With DFT (r2SCAN), we obtain for ordered W0.5Mo0.5Si2 in P4/mmm an electronic density of states near the Fermi level (within about 0.4 eV) of 0.097 states/eV per atom.
With DFT (r2SCAN), we obtain for a neutral Si vacancy (V_Si) in IrCoGeSi in P2_1 (calculated in a cell of 32 atoms) an electronic density of states near the Fermi level (within about 0.4 eV) of 0.348 states/eV per atom, a degree of spin polarisation around EF of -34.74 %, a net spin magnetic moment per cell of 5.91 μ_B and a largest local magnetic moment (spin contribution) of 1.108 μ_B.
With AM05, we obtain for Hf3W3BiSb in R3 an electronic density of states near the Fermi level (within about 0.4 eV) of 0.584 states/eV per atom.
With DFT-PBE, we obtain for Zr-site Sc (Sc_Zr) in ZrNbF6 in Fm-3m (1 of 4 replaced) (remark: doubtful) an electronic density of states near the Fermi level (within about 0.4 eV) of 0.835 states/eV per atom.
With DFT-PBEsol, we obtain for WMoB in P3m1 an electronic density of states near the Fermi level (within about 0.4 eV) of 0.400 states/eV per atom.
Calculations on a neutral N interstitial defect (N_i) in ThCr2Si2-type BaRh2As2 in I4/mmm (calculated in a cell of 25 atoms) with optB88-vdW yield an electronic density of states near the Fermi level (within about 0.4 eV) of 0.505 states/eV per atom.
With DFT (r2SCAN), we obtain for Al-site Cd (Cd_Al) (next to 9 Al and 2 Ru) in RuCuAl12 in Amm2 (1 of 48 replaced) an electronic density of states near the Fermi level (within about 0.4 eV) of 0.373 states/eV per atom.
With DFT (r2SCAN), we obtain for Li2NaHg in Fm-3m an electronic density of states near the Fermi level (within about 0.4 eV) of 0.435 states/eV per atom.
With DFT (r2SCAN), we obtain for a neutral Se vacancy (site 2 of 7) in Hf3TaSe7Te in P3m1 (36-atom cell) an electronic density of states near the Fermi level (within about 0.4 eV) of 0.255 states/eV per atom.
Calculations on a neutral O vacancy (V_O) (next to 2 Ta and 1 W) in WTaO4 in P-42_1m (calculated in a cell of 24 atoms) with SCAN yield an electronic density of states near the Fermi level (within about 0.4 eV) of 0.358 states/eV per atom.
Calculations on cubic ReO3 in Pm-3m with vdW-DF-C09 (remark: doubtful) yield an electronic density of states near the Fermi level (within about 0.4 eV) of 0.276 states/eV per atom.
Calculations on a neutral Ta vacancy (V_Ta) in 2H-TaS2 (calculated in a cell of 24 atoms) with DFT-PBE (remark: doubtful) yield an electronic density of states near the Fermi level (within about 0.4 eV) of 0.587 states/eV per atom.
With rev-vdW-DF2, we obtain for a neutral C interstitial in YLuB4C4 in P4/m (40-atom cell) an electronic density of states near the Fermi level (within about 0.4 eV) of 0.151 states/eV per atom.
Calculations on ordered Ta0.5Nb0.5N in Cm with DFT (r2SCAN) yield an electronic density of states near the Fermi level (within about 0.4 eV) of 0.069 states/eV per atom.
With PBE+D3(BJ), we obtain for Se-site Sb (Sb_Se) (next to 2 Nb and 1 W) in NbW2MoSe8 in Pmm2 (6.25% Sb substitution) (remark: doubtful: the average over energy may be far from the value at the Fermi level itself, and can even change the other way) an electronic density of states near the Fermi level (within about 0.4 eV) of 0.294 states/eV per atom.
Calculations on Pd-site Cu (Cu_Pd) (14-fold site) in TiWPd2Si4 in P4/mmm (1 of 8 replaced) with DFT-PBEsol yield an electronic density of states near the Fermi level (within about 0.4 eV) of 0.462 states/eV per atom.
With DFT (r2SCAN), we obtain for LaNiBN in P4/nmm an electronic density of states near the Fermi level (within about 0.4 eV) of 0.390 states/eV per atom.
Calculations on LuCu5 in I-4m2 (with -2% equibiaxial strain applied parallel to (001)) with DFT-PBE yield an electronic density of states near the Fermi level (within about 0.4 eV) of 0.453 states/eV per atom.
With DFT-PBE, we obtain for neutral antisite W on the Mo sublattice (W_Mo) in TaW2MoN4 in P3m1 (calculated in a cell of 32 atoms) an electronic density of states near the Fermi level (within about 0.4 eV) of 0.345 states/eV per atom.
With DFT-PBEsol, we obtain for Sn-site In (In_Sn) (site 1 of 3) in NiAuSn6Bi2 in C2 (5.56% In substitution) an electronic density of states near the Fermi level (within about 0.4 eV) of 0.443 states/eV per atom.
With DFT-PBE, we obtain for Bi-site Sb (Sb_Bi) in CsBi2 in Fd-3m (1 of 16 replaced) (remark: doubtful) an electronic density of states near the Fermi level (within about 0.4 eV) of 0.455 states/eV per atom.
With optB88-vdW, we obtain for TiRu2Al in P4/mmm (remark: doubtful: the average over energy may be far from the value at the Fermi level itself, and can even change the other way) an electronic density of states near the Fermi level (within about 0.4 eV) of 0.534 states/eV per atom.
With AM05, we obtain for Co3Pt2Ni3 in P4mm an electronic density of states near the Fermi level (within about 0.4 eV) of 1.272 states/eV per atom, a degree of spin polarisation around EF of -52.93 % and a largest local magnetic moment (spin contribution) of 1.785 μ_B.
Calculations on Nb substituting for Ti in TiMoSe4 in P-6m2 (25% Nb) with rev-vdW-DF2 yield an electronic density of states near the Fermi level (within about 0.4 eV) of 0.371 states/eV per atom.
With DFT (r2SCAN), we obtain for Ta substituting for W in hP12-WB2 in P63/mmc (8.33% Ta) (remark: doubtful: the average over energy may be far from the value at the Fermi level itself, and can even change the other way) an electronic density of states near the Fermi level (within about 0.4 eV) of 0.268 states/eV per atom.
With DFT-PBE, we obtain for Al-site Si (Si_Al) in fluorite-type PtAl2 in Fm-3m (1 of 16 replaced) an electronic density of states near the Fermi level (within about 0.4 eV) of 0.386 states/eV per atom.
Calculations on a neutral H interstitial in Hf5CN4 in I4/m (30-atom cell) with PW91 yield an electronic density of states near the Fermi level (within about 0.4 eV) of 0.267 states/eV per atom.
Calculations on neutral antisite Au on the Li sublattice (Au_Li) (next to 8 Li) in Li3Au in Fm-3m (calculated in a cell of 32 atoms) with DFT-PBEsol yield an electronic density of states near the Fermi level (within about 0.4 eV) of 0.333 states/eV per atom.
With DFT (LDA), we obtain for a neutral Al vacancy in Ti6AlTlN2 in Fm-3m (40-atom cell) (remark: doubtful: the average over energy may be far from the value at the Fermi level itself, and can even change the other way) an electronic density of states near the Fermi level (within about 0.4 eV) of 0.949 states/eV per atom.
With DFT-PBE, we obtain for Zr-site W (W_Zr) in ZrAl3 in C2/m (1 of 8 replaced) an electronic density of states near the Fermi level (within about 0.4 eV) of 0.306 states/eV per atom.
With MS2, we obtain for a neutral Ti vacancy (V_Ti) in TiTaNbC3 in P3m1 (calculated in a cell of 24 atoms) an electronic density of states near the Fermi level (within about 0.4 eV) of 0.261 states/eV per atom.
With DFT-PBE, we obtain for As substituting for Si (site 6 of 6) in CSi3 in P3m1 (1 in 24) an electronic density of states near the Fermi level (within about 0.4 eV) of 0.186 states/eV per atom.